Compound  Case  Method  Remark  Result
isolated slab with 6 metal-atom layers built from bulk antipolar Pbca ZrO2 in the (001) orientation  10.1 × 5.3 × 5.1 Å cell setting, bare surfaces, lateral lattice parameters relaxed, areas from the unrelaxed slab  r²SCAN+rVV10  not checked against measurements  mean d(M–O_2c) at the surface 2.00 Å; mean QTAIM charge of surface O with 2 nearest-neighbour cations -1.27 e; mean d(M–O_3c) at the surface 2.13 Å; mean QTAIM charge of surface O with 3 nearest-neighbour cations -1.32 e; mean d(M–O_4c) at the surface 2.24 Å; mean QTAIM charge of surface O with 4 nearest-neighbour cations -1.36 e
slab model of the orthorhombic Pca21 HfO2 (101) surface (free-standing, 8 cation layers)  biaxially strained by +1.5%, positive and negative faces capped with OH⁻ and H⁺ respectively, 1 of each per 37 Å² cell, polar axis [001]  r²SCAN+rVV10  not checked against measurements  average metal–oxygen bond distance for O bonded to 2 cations at the negatively poled surface 1.98 Å; avg. O Bader charge (bound to 2 cations, negative polar face) -1.25 e; average metal–oxygen bond distance for O bonded to 3 cations at the negatively poled surface 2.15 Å; avg. O Bader charge (bound to 3 cations, negative polar face) -1.32 e; mean metal–OH distance for OH bonded to 2 metal atoms at the negative polar face 2.23 Å; Bader charge averaged over OH species bonded to 2 cations at the surface with negative bound charge -0.71 e